crystal & symmetry & case & theory & remark & DOS near E$_F$ (about ±0.2 eV) [states/eV per atom] \\
\hline
GeBi$_2$I$_2$ & R-3m, rhombohedral & +2.4% (0001) biaxial strain & PBE+D3 & doubtful & 0.044 \\
Ti$_3$NbSi$_3$Ge & Pm, monoclinic & - & PBEsol & - & 0.595 \\